Task: estimate the vdW-DF-cx result for the sodium cobalt oxide NaCoO2 (P-3m1) (remark: doubtful: it includes the strain energy of another functional's geometry).
Answer: formation energy -1.46 eV per atom